Computed values

When Sb (antimony) in I4/mmm is calculated with HSE06, the electronic density of states near the Fermi level (within about 0.2 eV) is 0.582 states/eV per atom and the average Fermi velocity is 16.10 10⁵ m/s. We ran SCAN+rVV10 on PbMg4SeTe4 in I4/mmm (under an applied pressure of 6 GPa) and found that its cell volume per atom is 24.2 Å^3/atom. When KBiO2 in C2/c is calculated with HSE06, the calculated minimum direct energy gap is 2.719 eV. We ran PBEsol on KAg2PTe4 in I-42m and found that its harmonic mean of the directional hole effective masses is 0.549 m_0. We ran LDA on Sc3C in R-3c and found that its formation energy per atom is -0.29 eV per atom. We ran PBEsol on Pd5GeP in P4/mmm and found that its lowest optical phonon frequency at Γ (imaginary shown as negative) is 80.01 1/cm. We ran r2SCAN on α-sodium aluminate and found that its formation energy per atom is -2.85 eV per atom. In the lab, NaAlO2 (Pna21) shows a formation enthalpy of -1137.3 kJ/mol (298 K). When SrPdCu4 in P-6m2 is calculated with PBEsol, the cell volume per atom is 15.8 Å^3/atom.